Computed values

Ga₄AlPAs₄ (I4̄m2, #119) by PBEsol -> frequency of the lowest Γ-point optical mode (negative values denote imaginary frequencies) 60.73 cm^-1
In₂Al₃P₅ (Imm2, #44) by PET-OMat-S (machine-learned potential) -> frequency of the lowest Γ-point optical mode (negative values denote imaginary frequencies) 61.74 cm^-1
Co2AgCu (P4mm) by MACE-MPA-0 (machine-learned potential) -> frequency of the lowest Γ-point optical mode (negative values denote imaginary frequencies) 91.04 cm^-1
rhombohedral graphite (C), 2D sheet, 1-layer slab by rev-vdW-DF2 -> frequency of the lowest Γ-point optical mode (negative values denote imaginary frequencies) 865.4 cm^-1
PtS₂ (P3̄m1, #164), 2D sheet, thickness of 2 layers by PBE+D3(BJ) -> frequency of the lowest Γ-point optical mode (negative values denote imaginary frequencies) 31.45 cm^-1
InGaAlAs₃ (P3m1, #156) by PET-OMat-S (machine-learned potential) -> frequency of the lowest Γ-point optical mode (negative values denote imaginary frequencies) 43.87 cm^-1
ScInN₂ (R3̄m, #166) by PBEsol -> frequency of the lowest Γ-point optical mode (negative values denote imaginary frequencies) 135.6 cm^-1, orientationally averaged electronic relative permittivity ε_r,∞ 9.055
TaNb₃O₈ (Cmmm, #65) by MACE-MPA-0 (machine-learned potential) -> frequency of the lowest Γ-point optical mode (negative values denote imaginary frequencies) 42.04 cm^-1
InGaSeTe (R3m) by PET-OMAD-S+D3(BJ) (machine-learned potential) -> frequency of the lowest Γ-point optical mode (negative values denote imaginary frequencies) 42.44 cm^-1
MnFe₂Co (P4mm, #99) by PBEsol -> frequency of the lowest Γ-point optical mode (negative values denote imaginary frequencies) 206.1 cm^-1
Zr₄CuHg (P4/mmm, #123) by SevenNet-l3i5 (machine-learned potential) -> frequency of the lowest Γ-point optical mode (negative values denote imaginary frequencies) 54.45 cm^-1
Hg4ZnTe5 (Imm2) by Stillinger-Weber (force field) -> frequency of the lowest Γ-point optical mode (negative values denote imaginary frequencies) 32.70 cm^-1
NiCuAl₃ (P3m1, #156) by PBEsol -> frequency of the lowest Γ-point optical mode (negative values denote imaginary frequencies) 165.8 cm^-1
Mg₂CdZnO₄ (Amm2, #38) by MACE-MPA-0 (machine-learned potential) -> frequency of the lowest Γ-point optical mode (negative values denote imaginary frequencies) 51.07 cm^-1
In₃Ga₂P₃As₂ (R3m, #160) by MACE-MPA-0 (machine-learned potential) -> frequency of the lowest Γ-point optical mode (negative values denote imaginary frequencies) 38.02 cm^-1
MnTiSb2 (P-3m1) by MACE-MPA-0 (machine-learned potential) -> frequency of the lowest Γ-point optical mode (negative values denote imaginary frequencies) 108.8 cm^-1
TaNbN (P3m1, #156) by PET-MAD-S 1.6 (machine-learned potential) -> frequency of the lowest Γ-point optical mode (negative values denote imaginary frequencies) 53.93 cm^-1
Hf₂ZrS₆ (C2/m, #12) by PET-OMAD-S+D3(BJ) (machine-learned potential) -> frequency of the lowest Γ-point optical mode (negative values denote imaginary frequencies) 62.84 cm^-1
FeCo₄ (Immm, #71) by PET-OMat-S (machine-learned potential) -> frequency of the lowest Γ-point optical mode (negative values denote imaginary frequencies) 106.4 cm^-1
BiSb₃Se₂Te₄ (Cm, #8) by PBE -> frequency of the lowest Γ-point optical mode (negative values denote imaginary frequencies) 35.54 cm^-1
FeCoNi (P2/m) by EAM (force field) -> frequency of the lowest Γ-point optical mode (negative values denote imaginary frequencies) 97.62 cm^-1
CaMgC₂N₄ (C2/m, #12) by PBEsol -> frequency of the lowest Γ-point optical mode (negative values denote imaginary frequencies) 170.2 cm^-1, orientationally averaged electronic relative permittivity ε_r,∞ 3.455
Mn2FeGe (Ama2) by PET-OMat-S (machine-learned potential) -> frequency of the lowest Γ-point optical mode (negative values denote imaginary frequencies) 123.3 cm^-1
HfZr2N3 (I4/mmm) by PET-MAD-S 1.6 (machine-learned potential) -> frequency of the lowest Γ-point optical mode (negative values denote imaginary frequencies) 116.7 cm^-1